[PET-MAD-S 1.6 (machine-learned potential)] Ir2HgGa (Fm-3m): E_f = 0.17 eV atom⁻¹
[r²SCAN] NbMo2CrN2 (#99), +2% (001) biaxial strain (remark: doubtful): mean atomic volume = 12.4 Å3/atom
[r2SCAN+rVV10] Na2O (P-3m1) (remark: doubtful: it includes the strain energy of another functional's geometry): relative energy E_rel (reference: R-3m structure) = 81.44 meV/atom
[HISS] Y2Mn2Ga2B (#12), +0.5% (100) biaxial strain (remark: doubtful: it relaxed to a cell whose proportions differ from the given one's by over 8%): mean atomic volume = 16.9 Å3/atom
[GGA-PBEsol] Rb2LiNiF6 (#225), opposite spins on successive (001) layers: mean atomic volume = 13.3 Å3/atom
[GGA-PBEsol] Ag7Ga2 (#164), [0001] axis strained uniaxially by +1%: mean atomic volume = 16.6 Å3/atom
[r2SCAN+D3(BJ)] TiAsSe4 (P2/m), on the lattice of TiAsS4: mean nearest-neighbor separation = 2.505 Å, mean distance d_avg of the 3 nearest atoms from the Se site = 2.523 Å
[GGA-PBEsol] YAgAl (P63/mmc): mean atomic volume = 20.9 Å3/atom
[GGA-PBEsol] Rb2LaBiS4 (P2/m), at 1 GPa: mean atomic volume = 28.2 Å3/atom
[GGA-PBEsol] Na2CdSiS4 (I-42m): E_f = -0.88 eV atom⁻¹
[HSE] TiVMoGa4 (#119): mean atomic volume = 15.1 Å3/atom
[HSE] Ca8Pt (#225) (remark: doubtful): DOS within ~0.2 eV of E_F = 0.695 states/eV per atom
[GGA-PBEsol] SrY2H8 (#123): bulk elastic modulus = 42 GPa
[GGA-PBEsol] MgMnSe2 (#115), under an applied pressure of 6 GPa: relative volume change = -9.059 %
[HSE12s] GdTaO4 (#13): hole conductivity effective mass (directional harmonic mean) = 1.740 m₀, maximum local spin moment = 6.958 μB
[r²SCAN] Sn7Se5Te2 (R-3m), +3.38% shear strain between [0001] and [1-100]: energy relative to the unstrained structure = 4.698 meV/atom, τ_shear = 1.536 GPa
[GGA-PBEsol] CaMg5ZnCu (#5): DOS within ~0.4 eV of E_F = 0.461 states/eV per atom
[PET-OMat-S (machine-learned potential)] Ni3AuInBi (#187): mean atomic volume = 17.1 Å3/atom
[BLYP] AlAsO4 (#20): calculated energy gap = 4.34 eV
[r²SCAN] Ta2V3W (#166), +2% biaxial (11-20) strain at constant perpendicular cell length: energy relative to the unstrained structure = 19.32 meV/atom, mean in-plane stress (negative in compression) = 9.498 GPa
[PET-OMat-S (machine-learned potential)] DyCu2Ga2 (I4/mmm): mean atomic volume = 17.3 Å3/atom
[PET-OMat-S (machine-learned potential)] Pb2SiGe2 (#160): mean atomic volume = 29.6 Å3/atom
[LDA] Ag2BiSbS2Cl4 (#38): hole conductivity effective mass (directional harmonic mean) = 0.754 m₀
[r²SCAN] SrCa3Hf4Sb8 (#166), under an applied pressure of 6 GPa: cell parameter a = 8.208 Å, unit-cell parameter c = 21.56 Å, calculated density = 7.509 g/cm3, mean nearest-neighbor separation = 2.915 Å, minimum distance from Sr to its nearest neighbors = 3.108 Å, maximum distance from Sr to its first-shell neighbors = 3.108 Å